Crystal, Symmetry, Method, Result
Ti2ZrN4, Cmcm, DFT (r2SCAN), ΔEf -1.73 eV per atom
MnLu2Se4, I41/amd, B3LYP, computed largest eigenvalue gap in the neighborhood of the Fermi level 2.042 eV; computed gap between the highest occupied and lowest unoccupied levels 2.042 eV; maximum spin magnetic moment on a single atom 4.443 Bohr magnetons